DFT results

| Compound | System | Method | Remark | Energy of the heaped or upright form less the flat-lying form [eV] |
|---|---|---|---|---|
| 4-atom platinum cluster on the bare (0001) face of β-Si₃N₄ | not reacted with the substrate | HSE06+D3(BJ)//r2SCAN+rVV10 | the same calculation in r2SCAN+rVV10 missed its lab check; the surface is metastable, as it has a lower form | 1.01 |
| a 4-atom Cu cluster on Ru(0001), with a quarter layer of O in hcp hollows (2×2) | unreacted with the surface | PBEsol | the same calculation in r2SCAN+rVV10 missed its lab check; rests on an intact structure that is metastable against reacting with the surface | 0.55 |
| cluster of 4 Pd atoms on a MoS₂ monolayer | not reacted with the substrate | RPA@PBEsol//r2SCAN+rVV10 | not checked against measurements; its convergence wasn't tested | 0.05 |
| Ta4/Mo(110) | not reacted with the substrate | PBEsol | the same calculation in r2SCAN+rVV10 missed its lab check | 2.98 |
| a 6-atom Cu cluster on monolayer 1T-SnS2 | unreacted with the surface | r2SCAN+rVV10 | this method missed its lab check; a larger cell may hold a lower, longer shape; rests on an intact structure that is metastable against reacting with the surface; the flat form isn't level | -0.39 |
| adsorbed palladium cluster of 4 atoms on clean AlN(101̄0) | not reacted with the substrate | rev-vdW-DF2 | the same calculation in r2SCAN+rVV10 missed its lab check | 0.20 |
| a 3-atom Ag cluster on bare InP(110) | unreacted with the surface | r2SCAN+rVV10 | this method missed its lab check | 1.41 |
| a 2-atom Sb cluster on Si(111), with one CH3 on each top Si atom | unreacted with the surface | r2SCAN+rVV10 | this method missed its lab check | 0.07 |